Calculated properties

| Formula | Symmetry | Case | Method | Remark | Result |
|---|---|---|---|---|---|
| magnesium aluminum oxide spinel | Fd-3m, no. 227 | La_{Al} defect | hybrid DFT (HSE06) | less sure for a partly filled d or f shell; the host's gap may be too narrow | transition level ε(+/0) measured from the VBM 0.51 eV; transition level ε(+/0) measured down from the CBM 6.67 eV |
| otherwise hydrogen-terminated Ge(110) surface | - | band of the Ge-H stretch of GeH bonded to three Ge (one mode per cell) at the reacting site before the step AsH3(g) → AsH2* + H* (at two bonded surface atoms (bare Ge and bare Ge)), A_cell = 1.4 nm² | DFT-PBEsol | not checked against measurements | IR intensity per cell with the field normal to the surface 15 km/mol |
| β-Si3N4(0001) with 6.0 NH2 and 6.0 NH per nm² | - | band of the twist of NH2 bonded to Mo and Si (mixed with the wag of NH2 bonded to Mo and Si; one mode per cell) at the reacting site after the step Mo(CO)6 → Mo(CO)5* + CO, 1.5 nm² cell | rev-vdW-DF2 | not checked against measurements; the product may have lower forms | IR intensity per cell with the field normal to the surface 27 km/mol |
| single gas-phase pair of neutral Cl and Cd atoms | - | lowest-energy state found, with respect to the isolated atoms | scalar-relativistic Hartree-Fock | not checked against measurements | interaction energy at a separation of 0.7 Å 525.6 eV; interaction energy at a separation of 0.8 Å 313.1 eV; interaction energy at a separation of 0.9 Å 192.0 eV; interaction energy at a separation of 1 Å 122.4 eV; interaction energy at a separation of 1.1 Å 80.64 eV; interaction energy at a separation of 1.2 Å 54.02 eV |
| an isolated pair of neutral Cl and Ca atoms | - | lowest electronic state found, head-on collision, by centre-of-mass energy | scalar-relativistic CCSD(T) | not checked against measurements | minimum interatomic separation R_min in a collision at 1 eV 1.791 angstrom; minimum interatomic separation R_min in a collision at 3 eV 1.714 angstrom; minimum interatomic separation R_min in a collision at 10 eV 1.539 angstrom; minimum interatomic separation R_min in a collision at 30 eV 1.282 angstrom; minimum interatomic separation R_min in a collision at 100 eV 0.964 angstrom; minimum interatomic separation R_min in a collision at 300 eV 0.714 angstrom |
| Σ = 17 [001](410) symmetrical tilt boundary in diamond cubic carbon | - | - | DFT-PBEsol | not checked against measurements | work of separation per unit area 7.36 J m-2 |
| AlN(0001), with OH on three in four of the top Al atoms and H2O on the rest | - | band of the O-H stretch of hydrogen-bonded OH2 bonded to Al (the 5th highest in wavenumber of 6 such; one mode per cell), 1.0 nm² cell | rev-vdW-DF2 | not checked against measurements; the slab has an unscreened polarization field | IR intensity per cell with the field normal to the surface 2.3 km/mol |
| monoclinic ZrO2 | P21/c | Al on Zr's site, charge +1, spin 1, about C1 symmetry, nucleus: Al with 6 O at 1.85 to 2.10 Å, part of the defect, 2.1 Å from the atom with the most spin | hybrid DFT (HSE06) | a lower, rearranged state exists | e²qQ/h of ²⁷Al 6.34 MHz; electric field gradient asymmetry parameter 0.40; integrated spin magnetization in the atom's Voronoi volume -0.010 electrons; PAW-sphere s spin population of the atom -0.002 electrons; l = 1 component of the spin population in the atom's PAW sphere -0.004 electrons; integrated d spin density inside the atomic PAW sphere -0.002 electrons |
| the gas-phase ion-pair formation e⁻ + InCl2(dmae) → InCl(dmae)⁺ + Cl⁻ + e⁻ | - | dmae: 2-dimethylaminoethoxo | PBE0-D3(BJ)//ωB97X-D3(BJ) | not checked against measurements | thermochemical reaction threshold ΔE(0 K) 6.97 eV |
| the aqueous cleavage of the Si-Sn bond of SiF3-SnH3 (a cluster model of SiGeSn) by HF2⁻ | - | 3 further explicit waters, etchant at 1 mol/L, associative path | ωB97M-V/C-PCM//B3LYP-D4 | this method missed its lab check; the change with temperature is unreliable; rough, as its top isn't a saddle | log10 of the per-bond transition state theory rate in s⁻¹ at 80 °C in 1 M etchant 7.1 |
| zinc-blende indium(III) phosphide | F-43m, no. 216 | W_{In} defect, defect charge +1, spin moment 2 μB, concentration 1·10²⁰ cm⁻³, RTA solution at T = 300 K, neglecting scattering by free electrons and holes | HSE06 (partly with r2SCAN force constants) + T-matrix and Boltzmann transport | the same calculation in r2SCAN missed its lab check on dopants that give free carriers; the defect's scattering is probably a little low; leaves out scattering by the defect's spin or reorientation | frequency up to which the spectral thermal conductivity integrates to 50% of κ_lat 1.4 THz; cutoff phonon mean free path for 50% accumulation of κ_lat 490 nm |
| gaseous CH3OCFCF3 | - | - | ωB97M-V//ωB97X-D3(BJ) | not checked against measurements | AEA 1.52 eV |
| amorphous InGaZnO_x (In/Ga/Zn molar ratio 1/3/2) | - | O atom (bonded to 2 In and 2 Ga; 2.89 Å from the defect) at an O vacancy holding one H (charge -1; as H on metal; the missing O was bonded to 1 In, 1 Ga and 2 Zn; nearest metals Zn at 1.4 Å, Ga at 1.6 Å, Zn at 2.3 Å, In at 2.4 Å and Ga at 3.4 Å) | LAK on r2SCAN geometries | such values missed their lab check; a learned potential made the glass; it may ionize in a larger cell; metals trap two of the electrons, and in HSE06 such forms are almost never as stable as charge +1 | C_Q(¹⁷O) 1.66 MHz |
| bond scission of adsorbed CH3CHCH2 that gives CH3CHCH* and H* on tungsten (110) | - | - | rev-vdW-DF2 | - | C-H bond length in the transition state (breaking bond) 1.63 angstrom; TS imaginary mode frequency with a frozen slab (absolute value) 811 1/cm; net Bader charge of the adsorbate at the transition state -1.04 e; ZPE correction to Ea,fwd -0.13 eV |
| bare Cu(111) | - | tetrakis(tert-butoxo)hafnium adsorbed on a full inhibitor layer of aniline (bound by aniline → C6H6N* + ½ H2; 5.4 per nm²), less one molecule per cell,, 1.48 nm² cell, gas at 10 Pa | transition-state theory on r2SCAN+rVV10 | not checked against measurements; with estimated vibrations | log10 of the equilibrium fractional coverage by the intact molecule at 250 °C, ignoring reactions -9.8 |
| CH3CH* ⟶ CH3C* + H* at the Ni-terminated (100) facet of δ-phase Ni2Si (lattice constants b < a < c) | - | - | RPBE//rev-vdW-DF2 | not checked against measurements | energy of reaction with all species adsorbed separately 0.41 eV |
| α-cristobalite SiO2(101) slab with single (Q3) silanols at a coverage of 4.9 nm⁻² | - | Cl atom (bonded to Hf; accepting an H bond from O; Cl-Hf 2.37 Å; one of 2 alike) of intact adsorbed HfCl4, surface coverage 0.61 nm⁻² | r2SCAN on r2SCAN+rVV10 geometries | - | Q_Bader of Cl (ground state) -0.63 e; Q_Bader of Cl (final state, incl. core-hole charge) 0.08 e; core-hole-induced increase in the adsorbate's Bader electron count (overestimates CT) 0.11 |
| gas-phase ligand exchange Ni(CH2CHCH2)Cp + AlCl3 → Ni(CH2CHCH2)Cl + AlCpCl2 | - | - | transition-state theory with Eckart tunneling on PBE0-D3(BJ)//ωB97X-D3(BJ) | not checked against measurements; in ωB97M-V at 300 °C it's limited by the products' separation, so only an upper bound; overstated, as the saddle lies below the reactants | common logarithm of the high-pressure limiting rate coefficient in cm³ molecule⁻¹ s⁻¹ at 100 °C -20.2; common logarithm of the high-pressure limiting rate coefficient in cm³ molecule⁻¹ s⁻¹ at 200 °C -17.6; common logarithm of the high-pressure limiting rate coefficient in cm³ molecule⁻¹ s⁻¹ at 300 °C -15.8; common logarithm of the high-pressure limiting rate coefficient in cm³ molecule⁻¹ s⁻¹ at 400 °C -14.6 |
| GaN (wurtzite), Sr content 4.17% and Hf content 4.17% of cation sites | - | zero pressure, one Ga44Sr2Hf2N48 SQS | r2SCAN+rVV10 | - | average QTAIM atomic charge of Ga 1.66 e; average QTAIM atomic charge of Sr 1.44 e; average QTAIM atomic charge of Hf 2.35 e; average QTAIM atomic charge of N -1.68 e |
| B3 (zinc blende) AlN substitutionally doped with 2.08 cation% Zn and 2.08 anion% O | - | zero pressure, one Al47ZnN47O SQS | HSE06 on r2SCAN+rVV10 geometries | not checked against measurements | VBO vs. wurtzite phase, anion-site alignment -0.01 eV; conduction band minimum relative to that of the wurtzite phase, anion-aligned -1.14 eV |
| zinc-blende aluminum antimonide | - | H_{i} defect, Δμi = 0 for all elements, relative to the elemental phases | r2SCAN+rVV10 with HSE06 band edges | not checked against measurements | defect formation energy with EF halfway between the VBM and CBM 1.06 eV; energetically most favorable charge state, Fermi level halfway between VBM and CBM -1 e |
| gaseous W(O)H | - | name: hydridooxotungsten | ωB97M-V//ωB97X-D3(BJ) | - | ground-state multiplicity 4 |
| bare Mo(110) surface | - | bis(ethylcyclopentadienyl)ruthenium adsorbed on a full inhibitor layer of trimethoxy(propyl)silane (bound by Si(nPr)(OMe)3 → SiC5H13O2* + CH2O* + ½ H2; 2.0 per nm²), less one molecule per cell,, at a gas pressure of 10 Pa, in a 1.54 nm² simulation cell | transition-state theory on optB88-vdW//r2SCAN+rVV10 | not checked against measurements; with estimated vibrations | log10 of the equilibrium fractional coverage by the intact molecule at 250 °C, ignoring reactions 0.0 |
| amorphous InGaZnO_x (In/Ga/Zn molar ratio 1/3/6) | - | O atom (bonded to 2 Ga and 1 Zn; 3.03 Å from the defect) at interstitial H (charge -1; as H on metal; nearest metals Zn at 1.7 Å, In at 1.9 Å, Zn at 2.8 Å, Zn at 2.9 Å and Zn at 3.2 Å) | DFT (r2SCAN) | such values missed their lab check; a learned potential made the glass; usually not the lowest form at this charge | C_Q(¹⁷O) 3.96 MHz; quadrupolar asymmetry parameter ηQ 0.72 |